{"formula": "Ga4PAs3", "sg": "I-42m", "xc": "PBE", "E_f [eV/atom]": -0.37}
{"formula": "MnNbBr6", "sg": "P-31m", "xc": "LDA", "largest local magnetic moment (spin contribution) [μ_B]": 3.941}
{"formula": "Ti2AgCu3", "sg": "P3m1", "xc": "r²SCAN", "electronic density of states near the Fermi level (within about 0.2 eV) [states/eV per atom]": 0.827}
{"formula": "ScTaS2", "sg": "P-3m1", "xc": "SevenNet-l3i5 (machine-learned potential)", "lowest zone-center optical phonon frequency (negative if imaginary) [cm⁻¹]": 119.6}
{"formula": "Al3Ga3N4As2", "sg": "Amm2", "case": "at a pressure of 10 GPa", "xc": "PBE", "mean atomic volume [Å3/atom]": 13.9}
{"formula": "L12 TiCo3", "sg": "Pm-3m", "xc": "PBEsol", "remark": "doubtful", "electronic density of states near the Fermi level (within about 0.2 eV) [states/eV per atom]": 1.284, "spin polarisation in the vicinity of the Fermi level [%]": -47.69}
{"formula": "δ-AuSn", "sg": "P6_3/mmc", "case": "+2% uniaxial deformation along [11-20]", "xc": "PET-MAD-S 1.6 (machine-learned potential)", "lowest zone-center optical phonon frequency (negative if imaginary) [cm⁻¹]": 41.97}
{"formula": "aluminum orthophosphate", "sg": "P2_1", "xc": "PBE", "calculated E_gap [eV]": 5.48, "lab value": "AlPO4 (phase not stated): optical gap = 8.1 eV"}